a stack of amorphous Al2O3 on monolayer MoS2, interface 2 by r2SCAN+rVV10 (remark: one small model of the interface; the same calculation in HSE06 missed its lab check) → valence band offset (VBM of monolayer MoS2 less that of amorphous Al2O3) 0.65 eV, conduction band offset (CBM of amorphous Al2O3 less that of monolayer MoS2) 1.91 eV
stack of Al2O3 on As-terminated GaAs(001), interface 2, the lower As-terminated (001) face of GaAs against Al2O3 by HISS (remark: one small model of the interface; the same calculation in HSE06 missed its lab check) → VBM difference, GaAs minus amorphous Al2O3 4.21 eV, CBO, CBM of a-Al2O3 minus CBM of GaAs 0.67 eV
a stack of pseudomorphic In0.5Al0.5As on In0.5Ga0.5As(001), interface 2 by HSE06 (remark: the alloy is an ordered stand-in; this method missed its lab check) → valence band offset (VBM of In0.5Ga0.5As less that of In0.5Al0.5As) 0.22 eV
monolayer H-MoTe2 on a polar monolayer of α-In2Se3-type Ga2S3, 1×1 on 1×1 cells, the polar layer strained to fit, the polar layer's dipole away from H-MoTe2, which lies on its sixfold side by HSE06 on r2SCAN+rVV10 geometries (remark: not checked against measurements) → valence band offset (H-MoTe2's edge minus the polar layer's) 2.122 eV, valence band edge of H-MoTe2 relative to the vacuum below the polar layer -3.583 eV, conduction band offset (H-MoTe2's edge minus the polar layer's) 0.928 eV, conduction band edge of H-MoTe2 relative to the vacuum below the polar layer -2.051 eV
strained AlAs/GaAs(001) heterojunction with pseudomorphic AlAs, at interface 2 by HSE06 (remark: this method missed its lab check) → valence band offset (VBM of GaAs less that of AlAs) 0.52 eV
1L-WS2 on polar 1L-CuInP2Se6, 2×2/1×1 stacking, polar layer strained to match, polarization pointing toward WS2 on its Cu side by rev-vdW-DF2 (remark: not checked against measurements) → valence band maximum of WS2 relative to that of the polar layer -0.421 eV, valence band edge Ev of WS2 referenced to the vacuum level beneath the polar layer -6.212 eV, ΔEC (WS2 − polar layer) 0.409 eV, E_CBM(WS2) − E_vac(below the polar layer) -4.323 eV
HfSe2 monolayer supported on a polar α-In2Se3-like Ga2Se3 monolayer, (1×1)/(1×1) cell, lattice mismatch taken up by the polar layer, its dipole and fourfold-coordinated side facing HfSe2 by optB86b-vdW (remark: not checked against measurements; rough, as the gap is nearly or fully closed) → valence band maximum of HfSe2 relative to that of the polar layer -0.481 eV, valence band edge Ev of HfSe2 referenced to the vacuum level beneath the polar layer -6.462 eV, ΔEC (HfSe2 − polar layer) -1.040 eV, E_CBM(HfSe2) − E_vac(below the polar layer) -5.984 eV
stack of orthorhombic HfO2(100) on amorphous SiO2, at interface 1 by HISS (remark: one small model of the interface; the same calculation in HSE06 missed its lab check) → valence band offset (VBM of orthorhombic HfO2 less that of amorphous SiO2) 0.60 eV, conduction band offset (CBM of amorphous SiO2 less that of orthorhombic HfO2) 1.03 eV